hcp Ru(10-10) with a flat, clean surface, cut with its top layer 1.56 Å above the next, primitive surface cell by DFT (r2SCAN) => Δd<sub>12</sub> -10.4 %